Computed values

compound  space group  system  functional  result
B2NP  I-42d  -  PET-OMAD-S (machine-learned potential)  lowest zone-centre optic mode frequency (negative when imaginary) 384.9 cm⁻¹; mean phonon thermal conductivity κph at a temperature of 300 K 201.5 W/mK; κL perpendicular to c at 300 K 213.9 W/mK; κL along the c axis at 300 K 176.8 W/mK; isotropic average of the lattice thermal conductivity tensor at 300 K in the absence of isotopic disorder 215.9 W/mK
BaS3  Aea2  -  r²SCAN  lowest zone-centre optic mode frequency (negative when imaginary) 44.15 cm⁻¹
WMoRu  P4/nmm  -  PBEsol  lowest zone-centre optic mode frequency (negative when imaginary) 86.34 cm⁻¹
Cd4SnSe5  I4/mmm  uniaxially strained by -2% along [110]  PBEsol  lowest zone-centre optic mode frequency (negative when imaginary) 30.70 cm⁻¹
LuInOS  Cmme  -  SevenNet-0 (machine-learned potential)  lowest zone-centre optic mode frequency (negative when imaginary) -108.4 cm⁻¹
VBiO5  C2/c  constrained to the VSbO5 lattice  HSE06  lowest zone-centre optic mode frequency (negative when imaginary) -26.03 cm⁻¹
Cu2InGaTe4  I-42m  +0.5% biaxial strain in the (001) plane  N12  lowest zone-centre optic mode frequency (negative when imaginary) 51.22 cm⁻¹
InGaB3N5  Cm  -  MACE-MPA-0 (machine-learned potential)  lowest zone-centre optic mode frequency (negative when imaginary) 110.7 cm⁻¹
Y3H3I2ClBr3  Cm  on the lattice of Ac3H3I2ClBr3  PET-OMat-S+D3(BJ) (machine-learned potential)  lowest zone-centre optic mode frequency (negative when imaginary) 63.71 cm⁻¹
Y2Ru2Zn  Immm  -  PET-MAD-S 1.6 (machine-learned potential)  lowest zone-centre optic mode frequency (negative when imaginary) 86.59 cm⁻¹
Ba2Sr2P2O  I4/mmm  -  PBEsol  lowest zone-centre optic mode frequency (negative when imaginary) 46.77 cm⁻¹
Cs2BaCd2Se4  C2/m  uniaxially strained by +2.4% along [100]  PBEsol  lowest zone-centre optic mode frequency (negative when imaginary) 33.49 cm⁻¹; mean electronic dielectric constant ε∞ 5.162; directionally averaged long-wavelength refractive index 2.272
Sc3As2S  P-3m1  -  HSE12  lowest zone-centre optic mode frequency (negative when imaginary) 120.8 cm⁻¹
Ir3Ga2Al  P4/mmm  (001) biaxial strain, ε = +1.5%  PBEsol  lowest zone-centre optic mode frequency (negative when imaginary) 67.64 cm⁻¹
ZrSi2C3  Imm2  -  HSE06  lowest zone-centre optic mode frequency (negative when imaginary) 176.2 cm⁻¹
Rb4HCl2Br  P2/m  uniaxially strained by +1% along [100]  PBEsol  lowest zone-centre optic mode frequency (negative when imaginary) 36.02 cm⁻¹